Task: estimate the SevenNet-0 (machine-learned potential) result for zinc-blende aluminium phosphide [F-43m].
Answer: volume per atom 21 Å3/atom

Q: What does HSE06@PBE give for neutral antisite gallium on the aluminum sublattice (site 1 of 3) in GaAlN<sub>2</sub> [Cm] (24 atoms/cell)?
A: The calculated E<sub>gap</sub> (HOMO-LUMO) is 4.180 eV.

Q: What does PBEsol give for a (001)-oriented film of HfC (hafnium monocarbide) (approximately 12 Å thick, with Ti on the outermost Hf sites)?
A: The average nearest-neighbor distance ⟨d<sub>NN</sub>⟩ is 2.188 Å, the vertical distance between the top and bottom atoms is 9.078 Å and the substituent–host NN distance in the slab is 2.074 Å.

Q: What does vdW-DF-cx give for neutral antisite arsenic on the aluminum sublattice in B1 aluminum arsenide (54-atom simulation cell, Al-rich chemical potentials) (remark: doubtful: it includes the strain energy of another functional's geometry)?
A: The formation energy is 1.6 eV.

Q: What does PBEsol give for HfScB<sub>4</sub> [Immm]?
A: The K<sub>0</sub> is 235 GPa.

Task: estimate the PBE result for a (110)-oriented cubic potassium tetrahydroborate surface [F-43m] (slab thickness = 7.1 Å).
Answer: γ<sub>surf</sub> 0.2 J m⁻²

Q: What does MACE-MPA-0 (machine-learned potential) give for a (111)-oriented L12 Fe<sub>3</sub>Ge surface (slab thickness = 8.4 Å)?
A: The γ<sub>surf</sub> is 1.6 J m⁻².

Task: estimate the PBEsol+D3 result for a (11-20)-oriented MgZnO<sub>2</sub> surface [R3m] (slab thickness = 6.5 Å) (remark: doubtful: it includes the strain energy of another functional's geometry).
Answer: γ<sub>surf</sub> 1.6 J m⁻²

Task: estimate the MACE-MPA-0 (machine-learned potential) result for a platinum atom occupying a ruthenium lattice site in ThRu<sub>2</sub> [I4<sub>1</sub>/amd] (1-in-16 doping, with +1% equibiaxial strain parallel to (001)).
Answer: substitutional energy -1.3 eV

Q: What does PBE give for a (100)-oriented LaPd<sub>2</sub>Ge<sub>2</sub> surface [I4/mmm] (slab thickness = 8.7 Å)?
A: The density of states within about 0.2 eV of the Fermi energy is 0.630 states/eV per atom.

Task: estimate the PET-OMat-S (machine-learned potential) result for HfPt<sub>2</sub>Se<sub>5</sub>Te [Cm] (remark: doubtful: it relaxed to a cell whose proportions differ from the given one's by over 8%).
Answer: formation energy -0.6 eV per atom

Q: What does r2SCAN give for an oxygen atom occupying a carbon lattice site in Hf<sub>2</sub>CSn MAX phase [P6<sub>3</sub>/mmc] (on 1 of 8 sublattice sites)?
A: The lattice parameter a is 3.310 Å, the c lattice constant is 14.44 Å, the ⟨d⟩ from the doped site to its 6 NNs is 2.315 Å and the relative change in volume per atom is -0.855 %.

Task: estimate the PBE result for the (010) surface of InGa2N3 [Cm] (5.0 Å film).
Answer: EA 4.5 eV

Q: What does PBE give for the (11-20) surface of Cs2O [R-3m] (12.8 Å film)?
A: The EA is 1.5 eV.
In experiments on Cs2O (R-3m), the electron affinity is 0.6 eV.

Q: What does PBEsol+U give for neutral interstitial oxygen in BaSr<sub>2</sub>Ti<sub>3</sub>O<sub>9</sub> [P4/mmm] (30 atoms/cell) (remark: doubtful: the cell's symmetry or starting geometry may have kept it from a lower structure)?
A: The largest local spin magnetic moment μ<sub>spin</sub> is 1.125 μ_B.

Task: estimate the r2SCAN+rVV10 result for a 2D sheet of Bi<sub>2</sub>Sb<sub>2</sub>SeTe<sub>5</sub> [C2/m] (1-layer).
Answer: ionization energy 5.3 eV

Q: What does r2SCAN give for Ga<sub>4</sub>AlPAs<sub>4</sub> [Imm2]?
A: The directionally averaged hole effective mass (harmonic mean) is 0.186 m_0.

Task: estimate the MACE-MPA-0 (machine-learned potential) result for Nb<sub>6</sub>CdIn [Pm-3].
Answer: formation energy 0.1 eV per atom

Q: What does HSE06@PBE give for a (11-20)-oriented Ga<sub>3</sub>P<sub>2</sub>As surface [P3m1] (slab thickness = 7.7 Å)?
A: The ionization energy is 5.6 eV.

Q: What does revPBE+D3(BJ) give for a 2D sheet of GaTe (gallium(II) telluride)?
A: The calculated band gap E<sub>g</sub> is 1.5 eV.

Q: What does MACE-MPA-0+D3(BJ) (machine-learned potential) give for BiSbSTe<sub>2</sub> [R3m]?
A: The arithmetic mean of the Voigt and Reuss shear moduli is 18.36 GPa, the Hill-averaged Young's modulus is 46.56 GPa, the elastic tensor component C<sub>11</sub> is 70.13 GPa, the elastic tensor component C<sub>12</sub> is 20.41 GPa, the elastic tensor component C<sub>13</sub> is 24.28 GPa and the elastic tensor component C<sub>33</sub> is 36.51 GPa.

Q: What does r2SCAN give for a niobium atom occupying a titanium lattice site in GeTiO<sub>4</sub> [P-42<sub>1</sub>m] (on 1 of 4 sublattice sites) (remark: doubtful)?
A: The substitutional energy is 1.6 eV.

Task: estimate the LDA result for CsCl-type TaW.
Answer: calculated band gap E<sub>g</sub> 0.0 eV

Task: estimate the PBEsol result for a (010)-oriented Ge<sub>2</sub>BiSbTe<sub>5</sub> surface [Cm] (slab thickness = 6.1 Å).
Answer: ionization energy 4.5 eV